Calculated properties

reactant complex of the gas-phase reaction Hf(N(CH3)2)3Cp + Si(OH)(NH2)3 → Hf(OSi(NH2)3)(N(CH3)2)2Cp + HN(CH3)2, singlet; second reactant: a molecular model of a silanol on nitride; surface modeled: silicon nitride by PBE0-D3(BJ)//ωB97X-D3(BJ) (remark: not checked against measurements) → enthalpy at 298 K relative to the separated reactants -40.8 kJ/mol
post-reactive complex for Ta(CH3O)5 + AlH3 → TaH(CH3O)4 + AlH2(CH3O) (ligand exchange, gas phase), multiplicity: singlet by r2SCAN-D4//ωB97X-D3(BJ) (remark: not checked against measurements) → enthalpy at 298 K relative to the separated reactants -188.0 kJ/mol
reactant complex of the gas-phase abstraction Ir(EtCp)(chd) + CH3 → Ir(cyclo[C(CHCH3)CHCHCHCH])(chd) + CH4, doublet; chd: 1,3-cyclohexadiene by r2SCAN-D4//ωB97X-D3(BJ) (remark: not checked against measurements) → enthalpy at 298 K relative to the separated reactants -4.0 kJ/mol
reactant complex of the gas-phase reaction Hf(CH3O)3Cp + B(OH)(OSiH3)2 → Hf(OB(OSiH3)2)(CH3O)2Cp + CH3OH, singlet; second reactant: a molecular model of boron's hydroxyl; surface modeled: silica by ωB97M-V//ωB97X-D3(BJ) (remark: not checked against measurements) → enthalpy at 298 K relative to the separated reactants -84.4 kJ/mol
an intermediate of the gas-phase insertion SiH2(CH3)2 + SiH2 → CH3SiH(CH3)SiH3, singlet, with both the old and the new bonds by r2SCAN-D4//ωB97X-D3(BJ) (remark: not checked against measurements) → enthalpy at 298 K relative to the separated reactants -100.6 kJ/mol
reactant complex (RC) for the ligand-exchange reaction GaF3 + SiH2Cl2 → GaHF2 + SiHCl2F in the gas phase, multiplicity: singlet by r2SCAN-D4//ωB97X-D3(BJ) (remark: not checked against measurements) → enthalpy at 298 K relative to the separated reactants -59.6 kJ/mol
reactant complex of the gas-phase reaction Hf(CH3O)3Cp + Si(NH2)4 → Hf(CH3O)2(NH2)Cp + Si(NH2)3(OCH3), singlet; second reactant: a molecular model of an amino group; surface modeled: silicon nitride by PBE0-D3(BJ)//ωB97X-D3(BJ) (remark: not checked against measurements) → enthalpy at 298 K relative to the separated reactants -47.1 kJ/mol
the reactant complex of the gas-phase insertion MoO2F2 + SiF2 → MoO2(SiF3)F, singlet by PW6B95-D3(BJ)//ωB97X-D3(BJ) (remark: not checked against measurements) → enthalpy at 298 K relative to the separated reactants -35.1 kJ/mol
the reactant complex of the gas-phase protolysis Ni(tmeda)Cl2 + N2H4 → Ni(NH2NH)(tmeda)Cl + HCl, triplet; tmeda: tetramethylethylenediamine by r2SCAN-D4//ωB97X-D3(BJ) (ωB97X-V for some structures) (remark: not checked against measurements) → enthalpy at 298 K relative to the separated reactants -87.6 kJ/mol
reactant complex of the gas-phase reaction Ru(chd)(CO)2 + cyclo[NHSiH2NHSiH2] → RuH(cyclo[NSiH2NHSiH2])(chd)(CO)2, singlet; second reactant: a molecular model of a silazane ring of two Si; surface modeled: silicon nitride; chd: 1,3-cyclohexadiene by ωB97M-V//ωB97X-D3(BJ) (remark: not checked against measurements; a structure keeps a stray imaginary mode) → enthalpy at 298 K relative to the separated reactants -128.6 kJ/mol
product complex of the gas-phase ligand exchange Rh(acac)(cod) + Zn(C2H5)2 → Rh(C2H5)(cod) + Zn(C2H5)(acac), singlet; acac: acetylacetonate, cod: 1,5-cyclooctadiene by r2SCAN-D4//ωB97X-D3(BJ) (remark: not checked against measurements) → enthalpy at 298 K relative to the separated reactants -80.0 kJ/mol
the product complex of the gas-phase oxygen transfer RuOF4 + CO → RuF4 + CO2, singlet by PBE0-D3(BJ)//ωB97X-D3(BJ) (remark: not checked against measurements) → enthalpy at 298 K relative to the separated reactants -204.2 kJ/mol